Simulation summary

When the Cl_O defect in a-In-Ga-Zn-O with a cation ratio of In:Ga:Zn = 1:3:2 (at an O site originally bonded to Ga at 1.85 Å, In at 2.06 Å, In at 2.12 Å, Zn at 2.47 Å, Fermi level at the conduction band minimum, against ½Cl2 and ½O2) is calculated with HSE06 (remark: a learned potential made the glass; not checked against measurements; one site in one model), the formation energy (charge +1) is 2.70 eV.